Calculated properties

clean p(2×2)-reconstructed Si(100) surface with asymmetric dimers, band of the antisymmetric deformation of CH3 bonded to Si (6 modes per cell) at the reacting site after the step SiMe3Cl → SiMe3* + Cl*, simulation cell of 1.2 nm²; rev-vdW-DF2 (remark: not checked against measurements; the product may have lower forms); IR band intensity per simulation cell (electric field along the surface normal) 4.0 km/mol